Calculated properties

| Compound | Space group | Theory | Free-carrier plasma energy averaged over all directions [eV] | Basal-plane Drude plasma energy ħω_p [eV] | c-axis Drude plasma frequency [eV] | Directionally averaged resistivity–mean free path product [10⁻¹⁶ Ω m²] | ab-plane ρ × λ [10⁻¹⁶ Ω m²] | out-of-plane (c-axis) ρλ product [10⁻¹⁶ Ω m²] |
|---|---|---|---|---|---|---|---|---|
| Pt2Ga3 | P-3m1 | PBE | 4.938 | 5.402 | 3.846 | 18.06 | 15.43 | 27.43 |